Compound; Space group; Theory; Result
V3Rh; Pm-3n; r2SCAN meta-GGA; "absorptive part of the interband relative permittivity at 0.5 eV 96; absorptive part of the interband relative permittivity at 0.75 eV 94; absorptive part of the interband relative permittivity at 1 eV 53; absorptive part of the interband relative permittivity at 1.25 eV 55; absorptive part of the interband relative permittivity at 1.5 eV 64; absorptive part of the interband relative permittivity at 2 eV 39"
CsVHP3O10; C2/c; r²SCAN+U; "avg. Bader vol. (Cs) 37.1 Å³; avg. Bader vol. (V) 7.9 Å³; avg. Bader vol. (H) 1.1 Å³; avg. Bader vol. (P) 2.9 Å³; avg. Bader vol. (O) 16.7 Å³"
Ag6SF5; C2/m; r2SCAN meta-GGA; "unscreened plasma energy of the conduction electrons 1.65 eV; minimum unscreened plasma energy over polarizations 0.84 eV; ħω of the lowest plasmon 0.93 eV; width of the transparent window on the high-energy side of the plasmon 0.11 eV; solar absorptance of an opaque sample 80 %; luminous transmittance T_lum for a 10 nm thin film 76 %"
intermetallic Ru2VIn; P4/mmm; r2SCAN meta-GGA; ΔHf -0.28 eV atom⁻¹
calcium platinum silicide Ca2Pt2Si; Fdd2; r2SCAN meta-GGA; cell volume per atom 20.9 Å³/atom
intermetallic Ca2AgZn3; Cm; r2SCAN meta-GGA; "modulus of elasticity in shear 21.8 GPa; modulus of elasticity 57.3 GPa; Poisson ratio 0.31; ρ 5.02 g/cc; inverse volume compressibility 51.1 GPa; A^U 0.61"
SnSb2O6; P-31m; r2SCAN meta-GGA; "energy above the hull (EAH) 161 meV/atom; atomization energy per atom 4.28 eV atom⁻¹; ρ 5.91 g/cc; ΔHf (incl. SOC) -1.448 eV atom⁻¹"
YMo2Fe2; I4/mmm; r2SCAN meta-GGA; "plasma frequency 3.67 eV; Fermi-surface rms average of vF 3.32 ×10⁵ m/s; bulk resistivity × electron mean free path 12.9 ×10⁻¹⁶ Ω m²; lowest free-carrier plasma energy 3.22 eV; maximum Drude plasma frequency 3.88 eV; product of resistivity and electron mean free path along the most favourable axis 11.8 ×10⁻¹⁶ Ω m²"
intermetallic TiNbZnIn; Pmmm; r2SCAN meta-GGA; "C_abs/V of a small sphere in water (400–700 nm) 14 μm²/μm³; C_abs/V of a small sphere in water (700–1350 nm) 6.0 μm²/μm³"
intermetallic ScZr2Cu2; P4/mbm; r2SCAN meta-GGA; "wavelength of the dip in R(λ) 430 nm; reflectance R(λ_dip) 35 %"
intermetallic Y2ScPt4Ga3; P-4m2; r2SCAN meta-GGA; "absorptive part of the interband relative permittivity at 3 eV 8.7; absorptive part of the interband relative permittivity at 5 eV 8.5"
manganese iridium bromide MnIrBr6; P-31m; r²SCAN+U+rVV10; ΔHf -0.62 eV atom⁻¹